{"compound": "Sr2AsBr", "space_group": "R-3m", "system": "+3.6% biaxial strain in the (0001) plane, other dimensions held", "method": "mBEEF", "computed bandgap [eV]": 2.19}
{"compound": "beta-BeO", "method": "PBEsol", "computed bandgap [eV]": 7.09, "experiment": "BeO (P63mc): band gap = 10.59 eV (ground-state structure, not zinc-blende; at Γ)"}
{"compound": "MnSeF", "space_group": "P3m1", "system": "+0.75% shear strain between [11-20] and [1-100]", "method": "HSEsol", "computed bandgap [eV]": 0.00}
{"compound": "SnMgNa2Se4", "space_group": "I-4", "system": "at 1.5 GPa", "method": "AM05", "computed bandgap [eV]": 1.67}
{"compound": "Ag2Ni3As", "space_group": "R-3m", "method": "PBEsol+DMFT", "computed bandgap [eV]": 0.00}
{"compound": "Cd3MgS4", "space_group": "P3m1", "method": "LDA", "computed bandgap [eV]": 1.38}
{"compound": "ZnMg2P2", "space_group": "P3m1", "system": "on the lattice of Mg2ZnAs2", "method": "HISS+SOC", "computed bandgap [eV]": 1.82}
{"compound": "EuC2", "space_group": "I4/mmm", "method": "HSE12", "remark": "doubtful", "computed bandgap [eV]": 0.81}
{"compound": "ZnPtMg2", "space_group": "Fm-3m", "method": "rSCAN", "computed bandgap [eV]": 0.00}
{"compound": "MoMgN2", "space_group": "P63/mmc", "system": "-1% uniaxial strain along [0001]", "method": "DD-r²SCANH", "computed bandgap [eV]": 1.14}
{"compound": "NiAu3", "space_group": "P4/mmm", "system": "-3% biaxial strain in the (001) plane", "method": "HSE06", "computed bandgap [eV]": 0.00}
{"compound": "Li2NaSb", "space_group": "Fm-3m", "method": "r2SCAN", "computed bandgap [eV]": 1.19}
{"compound": "AlIr2Mg2", "space_group": "Immm", "method": "HSE06", "computed bandgap [eV]": 0.00}
{"compound": "Nb2O2IBr3", "space_group": "P1", "system": "+1% uniaxial strain along [010]", "method": "HISS", "computed bandgap [eV]": 2.11}
{"compound": "AlMn3Cr2", "space_group": "P4/mmm", "system": "+3% biaxial strain in the (001) plane, other dimensions held", "method": "HSEsol", "computed bandgap [eV]": 0.00}
{"compound": "CdI2-type SiS2", "space_group": "P-3m1", "system": "-1.5% biaxial strain in the (0001) plane", "method": "DSH", "computed bandgap [eV]": 2.60}
{"compound": "CuGaSn2O6", "space_group": "R3", "method": "HSE06", "remark": "doubtful", "computed bandgap [eV]": 0.55}
{"compound": "Ni6Zr2HfSc3", "space_group": "C2/m", "system": "+2% biaxial strain in the (001) plane", "method": "HISS", "computed bandgap [eV]": 0.00}
{"compound": "Pt2IrZn", "space_group": "Cmmm", "method": "HSE12s", "computed bandgap [eV]": 0.00}
{"compound": "BaSr2Al2MoO9", "space_group": "P-3m1", "method": "HSE06", "computed bandgap [eV]": 2.67}
{"compound": "φ-AgIn2", "space_group": "I4/mcm", "system": "-4.5% biaxial strain in the (110) plane, other dimensions held", "method": "TM", "computed bandgap [eV]": 0.00, "experiment": "unstrained AgIn2 (C16, I4/mcm): band gap = 0 eV (a metal, no gap)"}
{"compound": "Li2YBa", "space_group": "P4/mmm", "method": "WC", "computed bandgap [eV]": 0.00}
{"compound": "Bi2Sn2Te2S3", "space_group": "Cm", "method": "HISS", "computed bandgap [eV]": 0.84}
{"compound": "MgZn4S5", "space_group": "I-4", "method": "LDA", "computed bandgap [eV]": 2.55}
{"compound": "Ga2AgNaTe4", "space_group": "I-4", "system": "-2.25% biaxial strain in the (001) plane", "method": "HSE06", "computed bandgap [eV]": 1.69}
{"compound": "Zn3CdBe2Te6", "space_group": "P3m1", "method": "r2SCAN", "computed bandgap [eV]": 1.83}
{"compound": "AuAg2RbS2", "space_group": "C2/m", "system": "+1.6% biaxial strain in the (010) plane, other dimensions held", "method": "HSE06", "computed bandgap [eV]": 2.63}
{"compound": "WMoSc2Mg2O8", "space_group": "C2/m", "method": "r2SCAN", "remark": "not the ground state", "computed bandgap [eV]": 0.82}
{"compound": "IrN2", "space_group": "Pnnm", "method": "PBEsol+SOC", "computed bandgap [eV]": 0.00}
{"compound": "HfTiSb", "space_group": "I4mm", "system": "on the lattice of TiNbSb", "method": "LDA", "computed bandgap [eV]": 0.00}
{"compound": "CaSnSSe", "space_group": "Pmm2", "method": "WC", "remark": "doubtful", "computed bandgap [eV]": 0.00}
{"compound": "Ga3AsSb2", "space_group": "P3m1", "system": "at 6 GPa", "method": "HSE06", "remark": "doubtful", "computed bandgap [eV]": 0.29}